Simulation summary

clean Si(001)-2×1 with rebonded SB steps, reaction SiH4(g) → SiH3* + H* (dissociative adsorption) at two neighbouring rebonded atoms at a step's foot (bare Si and bare Si), 4.73 nm² cell | transition-state theory on RPBE//r2SCAN+rVV10 (remark: r2SCAN+rVV10 missed its lab check on barriers; the steps were kept buckled, though a level form with spins is lower in some methods) | common logarithm of the barrier-crossing frequency per free site, in s⁻¹, from the gas at 1 Torr and 400 °C: 1.6 | common logarithm of the barrier-crossing frequency per free site, in s⁻¹, from the gas at 1 Torr and 600 °C: 2.0 | common logarithm of the barrier-crossing frequency per free site, in s⁻¹, from the gas at 1 Torr and 800 °C: 2.3 | common logarithm of the barrier-crossing frequency per free site, in s⁻¹, from the gas at 1 Torr and 1000 °C: 2.5
α-cristobalite SiO2(101) with single silanols (one OH per surface Si) at 4.9 per nm², reaction O-AlMe2* + H → O-AlMe* + CH4 (ligand's removal by a hydrogen atom; following O-H* + AlMe3 → O-AlMe2* + CH4; the grafted Al is bonded to one O and one OH of the surface), surface cell area 1.63 nm² | transition-state theory on HSE06-D3(BJ)//r2SCAN+rVV10 (remark: not checked against measurements) | common logarithm of the barrier-crossing frequency per free site, in s⁻¹, from the gas at 1 Torr and 100 °C: -6.6 | common logarithm of the barrier-crossing frequency per free site, in s⁻¹, from the gas at 1 Torr and 200 °C: -4.3 | common logarithm of the barrier-crossing frequency per free site, in s⁻¹, from the gas at 1 Torr and 300 °C: -2.8 | common logarithm of the barrier-crossing frequency per free site, in s⁻¹, from the gas at 1 Torr and 400 °C: -1.7
hydrogen-passivated germanium (110) surface, reaction SiCl2(g) + H* → SiHCl2* (insertion in a surface bond) at a surface Ge atom, surface cell area 1.36 nm² | transition-state theory on r2SCAN+rVV10 (remark: not checked against measurements) | common logarithm of the barrier-crossing frequency per free site, in s⁻¹, from the gas at 1 Torr and 300 °C: 0.7 | common logarithm of the barrier-crossing frequency per free site, in s⁻¹, from the gas at 1 Torr and 400 °C: 0.8 | common logarithm of the barrier-crossing frequency per free site, in s⁻¹, from the gas at 1 Torr and 500 °C: 1.0 | base-10 logarithm of the rate constant (s⁻¹) at 300 °C, with the adsorbed state as the initial state: 6.8 | base-10 logarithm of the rate constant (s⁻¹) at 400 °C, with the adsorbed state as the initial state: 7.6 | base-10 logarithm of the rate constant (s⁻¹) at 500 °C, with the adsorbed state as the initial state: 8.3
clean Si(001)-2×1, reaction NH3(g) → NH2* + H* (dissociative adsorption) at neighbouring atoms of two dimers in one row (bare Ge and bare Ge), 2.36 nm² cell | transition-state theory on r2SCAN+rVV10 (remark: this method missed its lab check on barriers; a state with two lone dangling bonds may have a lower, spin-polarized form) | common logarithm of the barrier-crossing frequency per free site, in s⁻¹, from the gas at 1 Torr and 600 °C: 2.5 | common logarithm of the barrier-crossing frequency per free site, in s⁻¹, from the gas at 1 Torr and 800 °C: 2.5 | common logarithm of the barrier-crossing frequency per free site, in s⁻¹, from the gas at 1 Torr and 1000 °C: 2.5